DFT results

Calculations on an O atom (bonded to 1 In, 1 Ga and 1 Zn; 3.18 Å from the defect) at interstitial H (charge +1; as a hydroxyl; nearest metals Ga at 2.4 Å, In at 2.7 Å, Ga at 3.3 Å, Zn at 3.5 Å and Ga at 3.7 Å) in amorphous InGaZnO4 of low density (4.75 g/cm³) with r²SCAN (remark: not checked against measurements; a learned potential made the glass; without the cell's charged background, about 0.2 eV higher per unit of positive charge; with the core hole its sign may differ) yield an O 1s binding energy shift in the initial-state approximation, relative to the O mean in the pristine film of 0.24 eV and an initial-state O 1s core-level binding energy shift relative to the same atom in the defect-free structure of 0.12 eV. With r²SCAN, we obtain for an O atom (bonded to 1 In, 1 Ga and 2 Zn; to 2 In, 1 Ga and 1 Zn without the defect; 2.19 Å from the defect) at an O vacancy (charge 0; the missing O was bonded to 2 In and 1 Zn; nearest metals In at 1.7 Å, Zn at 1.8 Å, In at 1.9 Å, In at 3.3 Å and Zn at 3.3 Å) in In-Ga-Zn oxide (amorphous, 3:1:1 metal atomic ratio) (remark: not checked against measurements; a learned potential made the glass; it may ionize in a larger cell; includes a lasting rearrangement of the glass; with the core hole its sign may differ) an O 1s binding energy shift in the initial-state approximation, relative to the O mean in the pristine film of -0.46 eV and an initial-state O 1s core-level binding energy shift relative to the same atom in the defect-free structure of -0.04 eV. With r²SCAN, we obtain for an O atom (bonded to 2 In and 1 Ga; 3.67 Å from the defect) at interstitial H (charge +1; as a hydroxyl; nearest metals In at 2.3 Å, Zn at 2.5 Å, In at 2.6 Å, Zn at 3.0 Å and In at 3.1 Å) in In-Ga-Zn oxide (amorphous, 2:1:3 metal atomic ratio) (remark: not checked against measurements; a learned potential made the glass; without the cell's charged background, about 0.2 eV higher per unit of positive charge; with the core hole its sign may differ) an O 1s binding energy shift in the initial-state approximation, relative to the O mean in the pristine film of -0.42 eV and an initial-state O 1s core-level binding energy shift relative to the same atom in the defect-free structure of 0.00 eV. With r²SCAN, we obtain for an O atom (bonded to 2 In and 2 Zn; to 2 In and 1 Zn without the defect; 3.09 Å from the defect) at an O vacancy (charge 0; the missing O was bonded to 2 In, 1 Ga and 1 Zn; nearest metals Ga at 1.6 Å, In at 1.8 Å, Zn at 2.3 Å, In at 2.7 Å and In at 3.5 Å) in In-Ga-Zn oxide (amorphous, 5:1:6 metal atomic ratio) (remark: not checked against measurements; a learned potential made the glass; with the core hole its sign may differ) an O 1s binding energy shift in the initial-state approximation, relative to the O mean in the pristine film of -0.43 eV and an initial-state O 1s core-level binding energy shift relative to the same atom in the defect-free structure of 0.23 eV. With r²SCAN, we obtain for an O atom (bonded to 3 Ga; 2.66 Å from the defect) at an O vacancy (charge +2; the missing O was bonded to 2 In and 1 Ga; nearest metals In at 2.2 Å, In at 2.4 Å, Ga at 2.8 Å, Ga at 3.1 Å and Ga at 3.4 Å) in amorphous indium-gallium oxide (1:1 In:Ga) (remark: not checked against measurements; a learned potential made the glass; includes a lasting rearrangement of the glass; without the cell's charged background, about 0.2 eV higher per unit of positive charge; with the core hole its sign may differ) an O 1s binding energy shift in the initial-state approximation, relative to the O mean in the pristine film of 0.78 eV and an initial-state O 1s core-level binding energy shift relative to the same atom in the defect-free structure of -0.07 eV. With r²SCAN, we obtain for an O atom (neighbours Zn at 1.86 Å (which has 3 O), Ga at 1.89 Å (4 O), Zn at 1.95 Å (3 O), Zn at 2.17 Å (3 O); 2.7 Å from the defect) at an O vacancy (charge 0; the missing O was bonded to 1 Ga and 2 Zn; nearest metals Zn at 1.6 Å, Ga at 1.6 Å, Zn at 2.2 Å, Zn at 2.6 Å and Ga at 3.3 Å) in In-Ga-Zn oxide (amorphous, 1:3:6 metal atomic ratio) (remark: not checked against measurements; a learned potential made the glass; with the core hole its sign may differ) an O 1s binding energy shift in the initial-state approximation, relative to the O mean in the pristine film of 0.64 eV and an initial-state O 1s core-level binding energy shift relative to the same atom in the defect-free structure of 0.39 eV. With r²SCAN, we obtain for an O atom (bonded to 2 In and 1 Zn; 3.33 Å from the defect) at an O vacancy (charge +2; the missing O was bonded to 1 In, 2 Ga and 1 Zn; nearest metals Zn at 2.0 Å, In at 2.1 Å, Ga at 2.2 Å, Ga at 2.3 Å and In at 3.7 Å) in In-Ga-Zn oxide (amorphous, 3:1:2 metal atomic ratio) (remark: not checked against measurements; a learned potential made the glass; includes a lasting rearrangement of the glass; without the cell's charged background, about 0.2 eV higher per unit of positive charge; with the core hole its sign may differ) an O 1s binding energy shift in the initial-state approximation, relative to the O mean in the pristine film of -0.07 eV and an initial-state O 1s core-level binding energy shift relative to the same atom in the defect-free structure of 0.26 eV. Calculations on an O atom (bonded to 2 In and 2 Zn; 2.71 Å from the defect) at interstitial H (charge -1; as H on metal; nearest metals In at 2.0 Å, In at 2.1 Å, Zn at 2.4 Å, Zn at 2.6 Å and Zn at 2.7 Å) in amorphous indium-zinc oxide (1:3 In:Zn) with r²SCAN (remark: not checked against measurements; a learned potential made the glass; usually not the lowest form at this charge; without the cell's charged background, about 0.2 eV higher per unit of positive charge; with the core hole its sign may differ) yield an O 1s binding energy shift in the initial-state approximation, relative to the O mean in the pristine film of 0.19 eV and an initial-state O 1s core-level binding energy shift relative to the same atom in the defect-free structure of -0.14 eV. With r²SCAN, we obtain for an O atom (bonded to 3 In; 2.87 Å from the defect) at an O vacancy holding two H (charge +2; as one H on metal and a hydroxyl; the missing O was bonded to 4 In and 1 Zn; nearest metals Zn at 2.0 Å, In at 2.3 Å, In at 2.6 Å, In at 2.7 Å and In at 2.8 Å) in amorphous In-Zn oxide (In:Zn = 5:1) (remark: not checked against measurements; a learned potential made the glass; without the cell's charged background, about 0.2 eV higher per unit of positive charge; with the core hole its sign may differ) an O 1s binding energy shift in the initial-state approximation, relative to the O mean in the pristine film of -0.35 eV and an initial-state O 1s core-level binding energy shift relative to the same atom in the defect-free structure of 0.09 eV. Calculations on an O atom (bonded to 1 In, 2 Ga and 1 Zn; to 2 Ga and 2 Zn without the defect; 2.83 Å from the defect) at interstitial H (charge -1; as a hydroxyl; nearest metals Zn at 2.4 Å, Ga at 2.6 Å, Ga at 2.7 Å, Zn at 3.0 Å and Ga at 3.0 Å) in In-Ga-Zn oxide (amorphous, 1:1:2 metal atomic ratio) with r²SCAN (remark: not checked against measurements; a learned potential made the glass; metals trap two of the electrons, and in HSE06 such forms are almost never as stable as charge +1; without the cell's charged background, about 0.2 eV higher per unit of positive charge; with the core hole its sign may differ) yield an O 1s binding energy shift in the initial-state approximation, relative to the O mean in the pristine film of 0.34 eV and an initial-state O 1s core-level binding energy shift relative to the same atom in the defect-free structure of -1.02 eV. With r²SCAN, we obtain for an O atom (bonded to 1 Ga and 2 Zn; 3.29 Å from the defect) at an O vacancy holding one H (charge +1; as H on metal; the missing O was bonded to 1 Ga and 2 Zn; nearest metals Zn at 1.9 Å, Ga at 1.9 Å, Zn at 2.3 Å, Zn at 3.5 Å and In at 3.6 Å) in In-Ga-Zn oxide (amorphous, 1:1:4 metal atomic ratio) (remark: not checked against measurements; a learned potential made the glass; without the cell's charged background, about 0.2 eV higher per unit of positive charge; with the core hole its sign may differ) an O 1s binding energy shift in the initial-state approximation, relative to the O mean in the pristine film of -0.19 eV and an initial-state O 1s core-level binding energy shift relative to the same atom in the defect-free structure of 0.15 eV. With r²SCAN, we obtain for an O atom (bonded to 2 In and 2 Zn; 2.94 Å from the defect) at an O vacancy (charge 0; the missing O was bonded to 4 In; nearest metals In at 1.9 Å, In at 2.2 Å, In at 2.6 Å, In at 2.7 Å and Zn at 3.2 Å) in In-Ga-Zn oxide (amorphous, 2:1:1 metal atomic ratio) (remark: not checked against measurements; a learned potential made the glass; with the core hole its sign may differ) an O 1s binding energy shift in the initial-state approximation, relative to the O mean in the pristine film of -0.03 eV and an initial-state O 1s core-level binding energy shift relative to the same atom in the defect-free structure of 0.19 eV. Calculations on an O atom (bonded to 3 In and 1 Zn; 3.45 Å from the defect) at an O vacancy (charge 0; the missing O was bonded to 2 In, 1 Ga and 1 Zn; nearest metals Ga at 1.3 Å, In at 2.0 Å, In at 2.4 Å, Zn at 2.5 Å and In at 3.5 Å) in In-Ga-Zn oxide (amorphous, 4:1:1 metal atomic ratio) with r²SCAN (remark: not checked against measurements; a learned potential made the glass; with the core hole its sign may differ) yield an O 1s binding energy shift in the initial-state approximation, relative to the O mean in the pristine film of 0.41 eV and an initial-state O 1s core-level binding energy shift relative to the same atom in the defect-free structure of -0.18 eV. With r²SCAN, we obtain for an O atom (bonded to 2 Ga and 1 Zn; 2.58 Å from the defect) at interstitial H (charge -1; as a hydroxyl; nearest metals Zn at 2.5 Å, Ga at 2.5 Å, In at 2.7 Å, Ga at 2.8 Å and Ga at 2.8 Å) in In-Ga-Zn oxide (amorphous, 2:2:1 metal atomic ratio) (remark: not checked against measurements; a learned potential made the glass; metals trap two of the electrons, and in HSE06 such forms are almost never as stable as charge +1; without the cell's charged background, about 0.2 eV higher per unit of positive charge; with the core hole its sign may differ) an O 1s binding energy shift in the initial-state approximation, relative to the O mean in the pristine film of 0.35 eV and an initial-state O 1s core-level binding energy shift relative to the same atom in the defect-free structure of -0.11 eV. Calculations on an O atom (of a hydroxyl; neighbours Zn at 1.96 Å (which has 4 O), Zn at 2.03 Å (5 O), Zn at 2.04 Å (4 O); H at 1.031 Å; 1.03 Å from the defect) at interstitial H (charge -1; as a hydroxyl; nearest metals Zn at 2.5 Å, Zn at 2.6 Å, Zn at 2.7 Å, In at 2.8 Å and Zn at 3.0 Å) in amorphous indium-zinc oxide (1:1 In:Zn) with r²SCAN (remark: not checked against measurements; a learned potential made the glass; it may ionize in a larger cell; metals trap two of the electrons, and in HSE06 such forms are almost never as stable as charge +1; includes a lasting rearrangement of the glass; without the cell's charged background, about 0.2 eV higher per unit of positive charge; with the core hole its sign may differ) yield an O 1s binding energy shift in the initial-state approximation, relative to the O mean in the pristine film of 0.23 eV and an initial-state O 1s core-level binding energy shift relative to the same atom in the defect-free structure of 0.23 eV. Calculations on an O atom (bonded to 1 In and 2 Ga; 3.30 Å from the defect) at an O vacancy (charge 0; the missing O was bonded to 2 In, 1 Ga and 1 Zn; nearest metals Zn at 1.7 Å, Ga at 1.7 Å, In at 2.6 Å, In at 3.0 Å and In at 3.7 Å) in In-Ga-Zn oxide (amorphous, 3:2:1 metal atomic ratio) with r²SCAN (remark: not checked against measurements; a learned potential made the glass; with the core hole its sign may differ) yield an O 1s binding energy shift in the initial-state approximation, relative to the O mean in the pristine film of -0.14 eV and an initial-state O 1s core-level binding energy shift relative to the same atom in the defect-free structure of -0.21 eV. With r²SCAN, we obtain for an O atom (bonded to 2 In and 2 Zn; 3.45 Å from the defect) at interstitial H (charge +1; as a hydroxyl; nearest metals Zn at 2.7 Å, In at 2.7 Å, In at 2.9 Å, Zn at 3.0 Å and In at 3.2 Å) in amorphous indium-zinc oxide (2:1 In:Zn) (remark: not checked against measurements; a learned potential made the glass; without the cell's charged background, about 0.2 eV higher per unit of positive charge; with the core hole its sign may differ) an O 1s binding energy shift in the initial-state approximation, relative to the O mean in the pristine film of -0.24 eV and an initial-state O 1s core-level binding energy shift relative to the same atom in the defect-free structure of -0.06 eV. Calculations on an O atom (bonded to 1 Ga and 2 Zn; 3.53 Å from the defect) at an O vacancy (charge 0; the missing O was bonded to 1 In, 1 Ga and 2 Zn; nearest metals Zn at 1.5 Å, Ga at 1.7 Å, In at 1.9 Å, Zn at 2.6 Å and Zn at 3.6 Å) in In-Ga-Zn oxide (amorphous, 2:1:2 metal atomic ratio) with r²SCAN (remark: not checked against measurements; a learned potential made the glass; with the core hole its sign may differ) yield an O 1s binding energy shift in the initial-state approximation, relative to the O mean in the pristine film of -0.37 eV and an initial-state O 1s core-level binding energy shift relative to the same atom in the defect-free structure of 0.03 eV. With r²SCAN, we obtain for an O atom (bonded to 2 In and 2 Zn; 3.21 Å from the defect) at an O vacancy holding one H (charge -1; as H on metal; the missing O was bonded to 3 In and 1 Zn; nearest metals In at 1.9 Å, Zn at 2.3 Å, In at 2.3 Å, In at 2.5 Å and In at 3.7 Å) in In-Ga-Zn oxide (amorphous, 5:1:3 metal atomic ratio) (remark: not checked against measurements; a learned potential made the glass; it may ionize in a larger cell; metals trap two of the electrons, and in HSE06 such forms are almost never as stable as charge +1; without the cell's charged background, about 0.2 eV higher per unit of positive charge; with the core hole its sign may differ) an O 1s binding energy shift in the initial-state approximation, relative to the O mean in the pristine film of -0.11 eV and an initial-state O 1s core-level binding energy shift relative to the same atom in the defect-free structure of -0.18 eV. With r²SCAN, we obtain for an O atom (neighbours Ga at 1.84 Å (which has 4 O), Zn at 1.87 Å (3 O), Zn at 1.94 Å (4 O); 2.41 Å from the defect) at an O vacancy (charge +2; the missing O was bonded to 1 Ga and 3 Zn; nearest metals Zn at 2.1 Å, Zn at 2.2 Å, Zn at 2.3 Å, Ga at 2.4 Å and Zn at 3.5 Å) in amorphous gallium-zinc oxide (1:5 Ga:Zn) (remark: not checked against measurements; a learned potential made the glass; includes a lasting rearrangement of the glass; without the cell's charged background, about 0.2 eV higher per unit of positive charge; with the core hole its sign may differ) an O 1s binding energy shift in the initial-state approximation, relative to the O mean in the pristine film of 0.39 eV and an initial-state O 1s core-level binding energy shift relative to the same atom in the defect-free structure of 0.81 eV. Calculations on an O atom (bonded to 1 In and 2 Ga; 2.68 Å from the defect) at an O vacancy (charge +2; the missing O was bonded to 1 In and 2 Ga; nearest metals Ga at 2.1 Å, Ga at 2.3 Å, Ga at 2.5 Å, In at 2.9 Å and Ga at 2.9 Å) in amorphous In-Ga-Zn oxide (In:Ga:Zn = 1:4:1) with r²SCAN (remark: not checked against measurements; a learned potential made the glass; without the cell's charged background, about 0.2 eV higher per unit of positive charge; with the core hole its sign may differ) yield an O 1s binding energy shift in the initial-state approximation, relative to the O mean in the pristine film of 0.62 eV and an initial-state O 1s core-level binding energy shift relative to the same atom in the defect-free structure of 0.14 eV. With r²SCAN, we obtain for an O atom (bonded to 3 In and 1 Ga; to 2 In and 1 Ga without the defect; 2.58 Å from the defect) at interstitial H (charge -1; as H on metal; nearest metals In at 1.8 Å, In at 2.6 Å, In at 3.2 Å, In at 3.4 Å and Ga at 3.4 Å) in In-Ga-Zn oxide (amorphous, 1:2:1 metal atomic ratio) (remark: not checked against measurements; a learned potential made the glass; usually not the lowest form at this charge; without the cell's charged background, about 0.2 eV higher per unit of positive charge; with the core hole its sign may differ) an O 1s binding energy shift in the initial-state approximation, relative to the O mean in the pristine film of 0.21 eV and an initial-state O 1s core-level binding energy shift relative to the same atom in the defect-free structure of -0.19 eV.